[ωB97M-V//ωB97X-D3(BJ)] gaseous ZrCpH3, name: (cyclopentadienyl)trihydridozirconium (remark: not checked against measurements): ionization energy without geometry relaxation = 9.70 eV, adiabatic IE with rearrangement upon ionization = 7.26 eV, vertical electron affinity = 0.26 eV, electron affinity E(optimized neutral) − E(optimized anion) = 0.67 eV, vertical photodetachment energy of the anion = 0.92 eV
[ωB97M-V//ωB97X-D3(BJ)] gaseous MoCpF2, name: (cyclopentadienyl)difluoromolybdenum (remark: not checked against measurements; a ground state's spin is unsure): ionization energy without geometry relaxation = 7.75 eV, adiabatic ionization potential = 7.09 eV, vertical electron affinity = 1.09 eV, electron affinity E(optimized neutral) − E(optimized anion) = 1.33 eV
[B2GP-PLYP-D3(BJ)//ωB97X-D3(BJ)] gaseous PMe2(SMe), name: (methanethiolato)dimethylphosphine (remark: not checked against measurements): ionization energy without geometry relaxation = 8.45 eV, adiabatic ionization potential = 7.64 eV
[r2SCAN-D4//ωB97X-D3(BJ)] gaseous BiOF, name: fluorooxobismuth (remark: not checked against measurements): ionization energy without geometry relaxation = 10.28 eV, adiabatic ionization potential = 9.84 eV, vertical electron affinity = 1.59 eV, electron affinity E(optimized neutral) − E(optimized anion) = 1.84 eV, vertical photodetachment energy of the anion = 1.88 eV
[PBE0-D3(BJ)//ωB97X-D3(BJ)] gaseous YCl3, name: yttrium trichloride (remark: not checked against measurements): ionization energy without geometry relaxation = 10.98 eV, adiabatic ionization potential = 10.40 eV, vertical electron affinity = 1.46 eV, electron affinity E(optimized neutral) − E(optimized anion) = 1.54 eV, vertical photodetachment energy of the anion = 1.72 eV
[B2GP-PLYP-D3(BJ)//ωB97X-D3(BJ)] gaseous NI3, name: nitrogen triiodide: ionization energy without geometry relaxation = 8.68 eV
[CCSD(T)//ωB97X-D3(BJ)] gaseous InMe(CF3), name: methyl(trifluoromethyl)indium (remark: not checked against measurements): ionization energy without geometry relaxation = 7.84 eV, adiabatic ionization potential = 6.80 eV, vertical electron affinity = 1.64 eV, electron affinity E(optimized neutral) − E(optimized anion) = 2.16 eV, vertical photodetachment energy of the anion = 2.48 eV
[B2GP-PLYP-D3(BJ)//ωB97X-D3(BJ)] gaseous CoCp(NH3), name: ammine(cyclopentadienyl)cobalt (remark: not checked against measurements): ionization energy without geometry relaxation = 6.14 eV, adiabatic ionization potential = 6.15 eV
[CCSD(T)//ωB97X-D3(BJ)] gaseous IrF3(OH), name: trifluoro(hydroxo)iridium (remark: not checked against measurements; includes a large, rough spin-orbit shift): ionization energy without geometry relaxation = 11.48 eV
[ωB97M-V//ωB97X-D3(BJ)] gaseous Mo(vinyl)F5, name: pentafluoro(vinyl)molybdenum (remark: not checked against measurements): ionization energy without geometry relaxation = 11.16 eV, adiabatic IE with rearrangement upon ionization = 8.15 eV, vertical electron affinity = 3.19 eV, electron affinity E(optimized neutral) − E(optimized anion) = 3.82 eV, vertical photodetachment energy of the anion = 4.29 eV
[ωB97M-V//ωB97X-D3(BJ)] gaseous LaMe3, name: trimethyllanthanum (remark: not checked against measurements): ionization energy without geometry relaxation = 8.21 eV, adiabatic ionization potential = 7.32 eV, vertical electron affinity = 0.53 eV, electron affinity E(optimized neutral) − E(optimized anion) = 0.58 eV, vertical photodetachment energy of the anion = 0.64 eV
[ωB97M-V//ωB97X-D3(BJ)] gaseous Si(NH2)(OMe)3, name: aminotrimethoxysilane (remark: not checked against measurements): ionization energy without geometry relaxation = 9.87 eV, adiabatic ionization potential = 9.01 eV
[B2GP-PLYP-D3(BJ)//ωB97X-D3(BJ)] gaseous MoCp2H, name: bis(cyclopentadienyl)hydridomolybdenum (remark: not checked against measurements): ionization energy without geometry relaxation = 6.22 eV, adiabatic ionization potential = 6.08 eV, vertical electron affinity = 0.64 eV, electron affinity E(optimized neutral) − E(optimized anion) = 0.81 eV, vertical photodetachment energy of the anion = 0.84 eV
[B2GP-PLYP-D3(BJ)//ωB97X-D3(BJ)] gaseous GeCl2(thf), name: dichloro(tetrahydrofuran)germanium (remark: not checked against measurements): ionization energy without geometry relaxation = 9.12 eV, adiabatic ionization potential = 8.35 eV, AEA to a weakly bound anionic complex of fragments = 0.90 eV, anion vertical detachment energy (anion consists of loosely bound fragments) = 1.87 eV
[PBE0-D3(BJ)//ωB97X-D3(BJ)] gaseous AlS, name: aluminium monosulfide (remark: not checked against measurements): ionization energy without geometry relaxation = 9.26 eV, adiabatic ionization potential = 9.06 eV, vertical electron affinity = 2.51 eV, electron affinity E(optimized neutral) − E(optimized anion) = 2.56 eV, vertical photodetachment energy of the anion = 2.58 eV
[ωB97M-V//ωB97X-D3(BJ)] gaseous TiCl2(NH2), name: amidodichlorotitanium (remark: not checked against measurements): ionization energy without geometry relaxation = 8.49 eV, adiabatic ionization potential = 8.26 eV, vertical electron affinity = 0.84 eV, electron affinity E(optimized neutral) − E(optimized anion) = 1.32 eV, vertical photodetachment energy of the anion = 1.87 eV
[B2GP-PLYP-D3(BJ)//ωB97X-D3(BJ)] gaseous GeCl2(PMe3), name: dichloro(trimethylphosphine)germanium (remark: not checked against measurements): ionization energy without geometry relaxation = 8.32 eV, adiabatic ionization potential = 7.71 eV, electron affinity E(optimized neutral) − E(optimized anion) = 0.55 eV, vertical photodetachment energy of the anion = 2.19 eV
[r2SCAN-D4//ωB97X-D3(BJ)] gaseous cod, name: 1,5-cyclooctadiene (remark: this method's mean absolute error is over its lab check's limit): ionization energy without geometry relaxation = 8.43 eV
[PBE0-D3(BJ)//ωB97X-D3(BJ)] gaseous CdBr2, name: cadmium dibromide: ionization energy without geometry relaxation = 10.16 eV
[CCSD(T)//ωB97X-D3(BJ)] gaseous RuOCl2, name: dichlorooxoruthenium (remark: not checked against measurements; a ground state's spin is unsure; spin-contaminated): ionization energy without geometry relaxation = 9.81 eV, adiabatic ionization potential = 9.77 eV, vertical electron affinity = 2.60 eV, electron affinity E(optimized neutral) − E(optimized anion) = 2.98 eV
[PBE0-D3(BJ)//ωB97X-D3(BJ)] gaseous Sb(OEt), name: ethoxoantimony (remark: not checked against measurements): ionization energy without geometry relaxation = 7.77 eV, adiabatic ionization potential = 7.59 eV, vertical electron affinity = 1.00 eV, electron affinity E(optimized neutral) − E(optimized anion) = 1.13 eV, vertical photodetachment energy of the anion = 1.18 eV
[r2SCAN-D4//ωB97X-D3(BJ)] gaseous HfCl3(NSi2H6), name: trichloro(disilylamido)hafnium (remark: not checked against measurements): ionization energy without geometry relaxation = 9.76 eV, adiabatic ionization potential = 9.26 eV, vertical electron affinity = 0.30 eV, electron affinity E(optimized neutral) − E(optimized anion) = 0.99 eV, vertical photodetachment energy of the anion = 2.30 eV
[B2GP-PLYP-D3(BJ)//ωB97X-D3(BJ)] gaseous IrOF3, name: trifluorooxoiridium (remark: not checked against measurements; spin-contaminated): ionization energy without geometry relaxation = 11.76 eV
[PBE0-D3(BJ)//ωB97X-D3(BJ)] gaseous MnCl(CO)5, name: pentacarbonylchloromanganese (remark: not checked against measurements; the double hybrid and the other functionals disagree): ionization energy without geometry relaxation = 8.77 eV, vertical electron affinity = 0.61 eV